Computed values

Mg-Rh-In compound MgRh3In2 in P-3m1, (10-10) facet, t_film = 7.7 Å / HISS (remark: doubtful) / work function 4.30 eV
Ru-Al compound Ru2Al3 in I4/mmm, (110) facet, t_film = 4.3 Å / DFT (PBEsol) / work function 4.70 eV